amorphous HfO2 with 6.7 OH per nm², reaction Hf(NMe2)4 → HfC8H24N4(H)* (in which the surface's O-H bond parts, with what it took from the surface in brackets; Hf(NMe2)4 = tetrakis(dimethylamido)hafnium) at a full inhibitor layer of acetylacetone (enol) (bound by Hacac + OH* → C5H7O2* + H2O; 3.3 per nm²), 1.19 nm² cell, gas at 10 Pa by transition-state theory on HSE06-D3(BJ)//r2SCAN+rVV10 (remark: not checked against measurements; one patch of a glass that a learned potential made; the product can fall back, so it assumes a further step that takes 1 s; with estimated vibrations) => log10(net TOF / s⁻¹) at 150 °C, without competing reactions -17.7, log10(net TOF / s⁻¹) at 250 °C, without competing reactions -18.3, log10(net TOF / s⁻¹) at 350 °C, without competing reactions -18.7